{"formula": "MnNiCuGa", "sg": "F4̄3m, cubic", "xc": "DFT-r2SCAN", "average Bader volume of Mn [Å3]": 11.0, "average Bader volume of Ni [Å3]": 13.2, "average Bader volume of Cu [Å3]": 12.5, "average Bader volume of Ga [Å3]": 13.0}
{"formula": "Ca₃YV₄O₁₂", "sg": "Pm, monoclinic", "xc": "r2SCAN+U", "average Bader volume of Ca [Å3]": 11.1, "average Bader volume of Y [Å3]": 12.0, "average Bader volume of V [Å3]": 6.9, "average Bader volume of O [Å3]": 12.0}